Simulation summary

With DFT (r2SCAN), we obtain for AgGaInMg (R3m, No. 160) a ratio of absorption cross-section to particle volume for a small sphere suspended in water at wavelengths of 400 to 700 nm of 9.8 μm²/μm³ and a ratio of absorption cross-section to particle volume for a small sphere suspended in water at wavelengths of 700 to 1350 nm of 3.8 μm²/μm³.